Simulation summary

## Cd$_{4}$MgS$_{4}$Te in I-4m2
r2SCAN meta-GGA results
electron band mass: 0.16 m_0

## Cd$_{2}$SeSn$_{2}$Te$_{3}$ in Pm
r2SCAN meta-GGA results
remark: doubtful
electron band mass: 0.15 m_0

## SrGeF6 in Fm-3m
WC results
electron band mass: 0.66 m_0

## AgCl$_{5}$K$_{4}$ in R-3m
DFT (PBEsol) results
electron band mass: 0.60 m_0

## Cd$_{2}$Pb$_{4}$Se$_{5}$Te in P-3m1
DFT (PBEsol) results
remark: doubtful: the gap is so narrow that the bands may be inverted
electron band mass: 0.14 m_0

## Rb4HgSb2 in R-3m
AK13 results
remark: doubtful
electron band mass: 2.99 m_0

## Cs$_{4}$H$_{4}$S$_{2}$SeTe in Cm
HLE17 results
remark: doubtful
electron band mass: 0.95 m_0

## NbO$_{5}$V in P4/nmm
BEEF-vdW results
remark: doubtful
electron band mass: 1.63 m_0

## Ge$_{4}$MgSe$_{5}$ in C2/m
DFT (PBEsol) results
remark: doubtful
electron band mass: 0.18 m_0

## As$_{5}$BGa$_{3}$In in Cm
DFT-LDA results
remark: doubtful: the gap is so narrow that the bands may be inverted
electron band mass: 0.04 m_0

## As$_{2}$Li$_{3}$Y in P-3m1
r2SCAN meta-GGA results
electron band mass: 0.33 m_0

## Br$_{12}$Cs$_{3}$Pb$_{4}$Rb in Pm
r2SCAN meta-GGA results
electron band mass: 0.69 m_0

## AuBrO$_{2}$Sr$_{2}$ in R-3m
BLYP results
remark: doubtful
electron band mass: 0.73 m_0

## KHI2 in I4/mcm
DFT (PBEsol) results
remark: doubtful
electron band mass: 0.29 m_0

## Li$_{2}$SbSe$_{2}$Te$_{2}$Y in P2/m
rMGGAC results
remark: doubtful
electron band mass: 0.37 m_0

## Na2Li2CaP2 in R-3m
HSE06 hybrid DFT results
electron band mass: 0.43 m_0

## GeN$_{2}$Zn in R-3m
r2SCAN meta-GGA results
electron band mass: 0.36 m_0

## HLiLu$_{2}$O$_{3}$ in Immm
HSE06 hybrid DFT results
electron band mass: 0.42 m_0

## Te2P2Se in R-3m
SCAN results
remark: doubtful: the gap is so narrow that the bands may be inverted
electron band mass: 0.07 m_0

## In3BP4 in Pmm2
r2SCAN meta-GGA results
electron band mass: 0.30 m_0

## Ag$_{2}$AuF$_{6}$K$_{3}$ in C2/m
r2SCAN meta-GGA results
electron band mass: 1.15 m_0

## Ag$_{2}$LiNaS$_{4}$Sr$_{2}$ in Cm
optB88-vdW results
electron band mass: 0.22 m_0

## Br$_{4}$GaHgSnTl in Cm
HSEsol results
electron band mass: 0.31 m_0

## K2SnCd2Te4 in C2/m
r2SCAN meta-GGA results
remark: doubtful
electron band mass: 0.31 m_0

## C$_{2}$CdN$_{4}$Sr in Cmcm
r2SCAN meta-GGA results
electron band mass: 0.79 m_0

## Rb2InSbTe4 in P2/m
MGGAC results
electron band mass: 0.37 m_0

## HfS$_{6}$SnZr in P312
HSE06+D3(BJ) results
electron band mass: 0.46 m_0

## Rb2NbSeBrCl4 in I4mm
r2SCAN meta-GGA results
remark: doubtful
electron band mass: 2.14 m_0

## BaGeLi$_{2}$S$_{2}$Se$_{2}$ in Fmm2
r2SCAN+SOC results
electron band mass: 0.43 m_0

## Ba$_{3}$HfO$_{9}$Sn$_{2}$ in P-3m1
DFT (PBEsol) results
electron band mass: 0.29 m_0

## AsPO4 in Cmcm
DFT (PBEsol) results
electron band mass: 1.08 m_0

## CsNa2Bi in Fm-3m
r2SCAN meta-GGA results
electron band mass: 0.07 m_0